amorphous In-Ga-Zn oxide (In:Ga:Zn = 2:1:1), O atom (bonded to 3 In and 1 Ga; 2.49 Å from the defect) at interstitial H (charge +1; as a hydroxyl; nearest metals In at 2.4 Å, In at 2.5 Å, Ga at 2.6 Å, In at 2.8 Å and In at 3.0 Å); r2SCAN (remark: such values missed their lab check; a learned potential made the glass); C_Q (e²qQ/h) of ¹⁷O: -3.36 MHz; electric-field-gradient (EFG) asymmetry η: 0.20
low-density a-InGaZnO4 model with ρ = 4.75 g·cm⁻³, O atom (bonded to 1 In, 1 Ga and 1 Zn; 2.65 Å from the defect) at an O vacancy (charge 0; the missing O was bonded to 1 In, 1 Ga and 1 Zn; nearest metals In at 1.6 Å, Ga at 1.7 Å, Zn at 1.8 Å, In at 3.7 Å and Zn at 4.0 Å); HSE06 on r²SCAN geometries (remark: such values missed their lab check; a learned potential made the glass); C_Q (e²qQ/h) of ¹⁷O: 5.65 MHz
a-InGaZnO (In:Ga:Zn = 1:2:1), O atom (bonded to 1 In and 2 Ga; 3.78 Å from the defect) at an O vacancy holding two H (charge +2; as one H on metal and a hydroxyl; the missing O was bonded to 2 In, 1 Ga and 1 Zn; nearest metals Zn at 2.0 Å, Ga at 2.1 Å, In at 2.5 Å, In at 2.9 Å and Ga at 3.2 Å); LAK on r²SCAN geometries (remark: such values missed their lab check; a learned potential made the glass); C_Q (e²qQ/h) of ¹⁷O: 5.21 MHz